Computed values

monoclinic AlPoAt [P2_1/c, no. 14]
functional: r²SCAN+rVV10
average Bader volume per Al atom: 10.2 Å³
average Bader volume per Po atom: 50.3 Å³
average Bader volume per At atom: 55.2 Å³

tetragonal barium copper scandium oxide (Ba2Cu3ScO6) [P4/mmm, no. 123]
functional: r²SCAN+U
average Bader volume per Ba atom: 23.4 Å³
average Bader volume per Cu atom: 13.5 Å³
average Bader volume per Sc atom: 8.7 Å³
average Bader volume per O atom: 12.4 Å³

cubic copper indium chromium selenide (CuInCr4Se8) [F-43m, no. 216]
functional: r²SCAN
average Bader volume per Cu atom: 16.2 Å³
average Bader volume per In atom: 20.5 Å³
average Bader volume per Cr atom: 10.8 Å³
average Bader volume per Se atom: 27.6 Å³

orthorhombic potassium metaarsenite (KAsO2) [Pbcm, no. 57]
functional: r²SCAN
average Bader volume per K atom: 19.2 Å³
average Bader volume per As atom: 19.8 Å³
average Bader volume per O atom: 16.5 Å³

HfCuBi [Pmma]
functional: r²SCAN+rVV10
average Bader volume per Hf atom: 15.6 Å³
average Bader volume per Cu atom: 15.6 Å³
average Bader volume per Bi atom: 36.0 Å³

monoclinic Ce4N2Te2S [C2/m, no. 12]
functional: r²SCAN
average Bader volume per Ce atom: 21.2 Å³
average Bader volume per N atom: 15.8 Å³
average Bader volume per Te atom: 42.4 Å³
average Bader volume per S atom: 27.2 Å³

orthorhombic intermetallic Y4AlSn3 [Pmm2, no. 25]
functional: r²SCAN
average Bader volume per Y atom: 18.4 Å³
average Bader volume per Al atom: 29.4 Å³
average Bader volume per Sn atom: 37.6 Å³

monoclinic C14H8I2 [C2/c, no. 15]
functional: r²SCAN+rVV10
average Bader volume per C atom: 10.4 Å³
average Bader volume per H atom: 6.7 Å³
average Bader volume per I atom: 43.0 Å³

LaNi2GaSi [P4/nmm]
functional: r²SCAN
average Bader volume per La atom: 20.1 Å³
average Bader volume per Ni atom: 15.3 Å³
average Bader volume per Ga atom: 16.4 Å³
average Bader volume per Si atom: 16.3 Å³

orthorhombic intermetallic Cr3Ni5 [Cmmm, no. 65]
functional: r²SCAN
average Bader volume per Cr atom: 10.3 Å³
average Bader volume per Ni atom: 12.0 Å³

rhombohedral manganese protactinium bromide (MnPaBr6) [R-3, no. 148]
functional: r²SCAN+U+rVV10
average Bader volume per Mn atom: 12.3 Å³
average Bader volume per Pa atom: 20.9 Å³
average Bader volume per Br atom: 35.7 Å³

AgSn2Bi [P4/mmm]
functional: r²SCAN+rVV10
average Bader volume per Ag atom: 20.1 Å³
average Bader volume per Sn atom: 25.4 Å³
average Bader volume per Bi atom: 30.1 Å³

monoclinic SnI3Cl [P2_1, no. 4]
functional: r²SCAN+rVV10
average Bader volume per Sn atom: 20.7 Å³
average Bader volume per I atom: 52.0 Å³
average Bader volume per Cl atom: 38.3 Å³

orthorhombic lithium actinium gold oxide (LiAc4AuO8) [Cmmm, no. 65]
functional: r²SCAN
average Bader volume per Li atom: 4.0 Å³
average Bader volume per Au atom: 18.8 Å³
average Bader volume per Ac atom: 21.4 Å³
average Bader volume per O atom: 14.9 Å³

La5Rh2Sb [I4/mcm]
functional: r²SCAN
average Bader volume per La atom: 26.1 Å³
average Bader volume per Rh atom: 29.8 Å³
average Bader volume per Sb atom: 41.7 Å³

tetragonal titanium gallium arsenide (Ti5GaAs2) [I4/mcm, no. 140]
functional: r²SCAN
average Bader volume per Ti atom: 11.9 Å³
average Bader volume per Ga atom: 19.8 Å³
average Bader volume per As atom: 23.2 Å³

orthorhombic intermetallic ZrTa3 [Cmmm, no. 65]
functional: r²SCAN
average Bader volume per Zr atom: 17.8 Å³
average Bader volume per Ta atom: 19.5 Å³

SrPd4Sn6 [I-42m]
functional: r²SCAN
average Bader volume per Sr atom: 19.7 Å³
average Bader volume per Pd atom: 20.4 Å³
average Bader volume per Sn atom: 25.1 Å³

BaAg2Zn [R3m]
functional: r²SCAN
average Bader volume per Ba atom: 31.0 Å³
average Bader volume per Ag atom: 26.6 Å³
average Bader volume per Zn atom: 21.6 Å³

monoclinic Th6AsSe2S3 [C2/m, no. 12]
functional: r²SCAN
average Bader volume per Th atom: 23.6 Å³
average Bader volume per As atom: 29.4 Å³
average Bader volume per Se atom: 28.1 Å³
average Bader volume per S atom: 24.2 Å³

NpBr4 [P2/c]
functional: r²SCAN+rVV10
average Bader volume per Np atom: 19.8 Å³
average Bader volume per Br atom: 38.6 Å³

orthorhombic intermetallic SrLaAg10 [Pmmm, no. 47]
functional: r²SCAN
average Bader volume per Sr atom: 20.3 Å³
average Bader volume per La atom: 24.4 Å³
average Bader volume per Ag atom: 21.2 Å³

monoclinic intermetallic Mg6Ga2Al [C2/m, no. 12]
functional: r²SCAN
average Bader volume per Mg atom: 10.9 Å³
average Bader volume per Ga atom: 40.3 Å³
average Bader volume per Al atom: 32.2 Å³

tetragonal intermetallic MgPdAu2 [I-4m2, no. 119]
functional: r²SCAN
average Bader volume per Mg atom: 5.5 Å³
average Bader volume per Pd atom: 18.4 Å³
average Bader volume per Au atom: 21.1 Å³